Computed values

gaseous InMe2(dmp), name: (3-dimethylaminopropyl)dimethylindium (DADI) / binary-encounter-Bethe (BEB) theory on G0W0 levels//ωB97X-D3(BJ) (remark: not checked against measurements) / total cross section for ionization by electron impact at 70 eV: 28.7 Å² / total cross section for ionization by electron impact at 100 eV: 27.9 Å² / total cross section for ionization by electron impact at 200 eV: 22.1 Å² / total cross section for ionization by electron impact at 500 eV: 13.1 Å² / total cross section for ionization by electron impact at 1000 eV: 7.95 Å²
gaseous WClBr4, name: tetrabromochlorotungsten / binary-encounter-Bethe (BEB) theory on G0W0 levels//ωB97X-D3(BJ) (remark: not checked against measurements) / total cross section for ionization by electron impact at 70 eV: 25.7 Å² / total cross section for ionization by electron impact at 100 eV: 24.1 Å² / total cross section for ionization by electron impact at 200 eV: 18.1 Å² / total cross section for ionization by electron impact at 500 eV: 10.2 Å² / total cross section for ionization by electron impact at 1000 eV: 6.07 Å²
gaseous MoPhF5, name: pentafluoro(phenyl)molybdenum / binary-encounter-Bethe (BEB) theory on G0W0 levels//ωB97X-D3(BJ) (remark: not checked against measurements) / total cross section for ionization by electron impact at 70 eV: 22.4 Å² / total cross section for ionization by electron impact at 100 eV: 22.9 Å² / total cross section for ionization by electron impact at 200 eV: 19.6 Å² / total cross section for ionization by electron impact at 500 eV: 12.3 Å² / total cross section for ionization by electron impact at 1000 eV: 7.65 Å²
gaseous SeBr3, name: selenium tribromide / binary-encounter-Bethe (BEB) theory on G0W0 levels//ωB97X-D3(BJ) (remark: not checked against measurements) / total cross section for ionization by electron impact at 70 eV: 17.4 Å² / total cross section for ionization by electron impact at 100 eV: 16.1 Å² / total cross section for ionization by electron impact at 200 eV: 11.8 Å² / total cross section for ionization by electron impact at 500 eV: 6.55 Å² / total cross section for ionization by electron impact at 1000 eV: 3.87 Å²
gaseous SH(NEt2), name: (diethylamido)hydridosulfur / binary-encounter-Bethe (BEB) theory on G0W0 levels//ωB97X-D3(BJ) (remark: not checked against measurements) / total cross section for ionization by electron impact at 70 eV: 18.5 Å² / total cross section for ionization by electron impact at 100 eV: 17.8 Å² / total cross section for ionization by electron impact at 200 eV: 13.9 Å² / total cross section for ionization by electron impact at 500 eV: 8.02 Å² / total cross section for ionization by electron impact at 1000 eV: 4.83 Å²
gaseous Zn(dmae)2, name: bis(2-dimethylaminoethoxo)zinc / binary-encounter-Bethe (BEB) theory on G0W0 levels//ωB97X-D3(BJ) (remark: not checked against measurements) / total cross section for ionization by electron impact at 70 eV: 33.0 Å² / total cross section for ionization by electron impact at 100 eV: 33.1 Å² / total cross section for ionization by electron impact at 200 eV: 27.8 Å² / total cross section for ionization by electron impact at 500 eV: 17.2 Å² / total cross section for ionization by electron impact at 1000 eV: 10.7 Å²